C49 HfSi2 in Cmcm, partner: Al(111), face: (0 0 1); r2SCAN; work of adhesion to Al(111) by r2SCAN 1.68 J/m²; wetting ratio with Al(111) by r2SCAN 0.89; energy of the interface with Al(111) by r2SCAN 0.80 J/m²
lanthanum oxytelluride in I4/mmm, partner: Al(111), face: (0 0 1); r2SCAN; work of adhesion to Al(111) by r2SCAN 0.19 J/m²; wetting ratio with Al(111) by r2SCAN 0.099; energy of the interface with Al(111) by r2SCAN 1.46 J/m²
L12 DyAl3, partner: Al(111); r2SCAN; work of adhesion to Al(111) by r2SCAN 2.06 J/m²
La4PS3 in I4/mmm; r2SCAN; work of adhesion to Al(111) by r2SCAN 0.93 J/m²; wetting ratio with Al(111) by r2SCAN 0.494